Calculated properties

Au3 K2 Rb1 Sb2 (R3m)
functional: PET-MAD-S 1.6 (machine-learned potential)
bulk modulus B$_0$: 23 GPa

Co1 Sc1 Te1 (F$\bar{4}$3m)
functional: RPBE
remark: doubtful: it includes the strain energy of another functional's geometry
formation enthalpy: -0.66 eV atom⁻¹

In2 S1 Se1 (R3m), sheet, number of layers: 2
functional: HSE06@PBE
theoretical band gap: 1.80 eV

copper indium oxide (P3m1), (11$\bar{2}$0)-oriented surface, film thickness 5.2 Å
functional: PBE+D3(BJ)
valence band maximum below the vacuum level: 4.61 eV